Simulation summary

am-Al2O3 with a surface OH concentration of 7.2 per nm², surface Al atom (bonded to 4 O, and to C of the adsorbate; 1.5 Å below the adsorbate-free surface's top heavy atom) beside reacted InMe3 (split into C2H6In (on O) and CH3 (on Al)), surface concentration Γ = 0.90 nm⁻² | HSE06 ΔSCF on r²SCAN+rVV10 geometries (remark: its lab check passed, but had no case like this; one small patch, and a learned potential made the glass; the surface is metastable, as it has a lower form; other products may be lower) | Al 2p3/2 relative binding energy (substrate line set to zero) -0.13 eV
clean (10-10) surface of AlN, surface Al atom (bonded to 3 N, and to Cl of the adsorbate; 0.1 Å above the adsorbate-free surface's top heavy atom) beside the adsorbed product of the step MoO2Cl2 → MoO2Cl* + Cl*, surface concentration Γ = 1.08 nm⁻² | r²SCAN ΔSCF on r²SCAN+rVV10 geometries (remark: its lab check passed, but had no case like this; the product may have lower forms) | Al 2p3/2 relative binding energy (substrate line set to zero) 0.98 eV | ΔBE_initial(Al 2p3/2) vs. substrate peak 0.81 eV | Al 2p3/2 core-level shift from the substrate line (final-state part only) 0.17 eV